Task: estimate the hybrid DFT (HSE06) result for hexagonal Pd2Ge [P-62m].
Answer: volume per atom 15 Å^3/atom